Computed values

formula	symmetry	functional	remark	magnetic moment [μB/atom]
La17LuSc6O36	P1	DFT-HSE06	-	0.00
tetragonal BaNd₂S₄	I4̄2d	r2SCAN+rVV10	4f moments left out	0.00
triclinic Lu₁₇Al₆WO₃₆	P1	DFT-r2SCAN	the magnetic order is undecided	0.05
monoclinic MnSiO₃	C2/c	r2SCAN+U+rVV10	-	0.00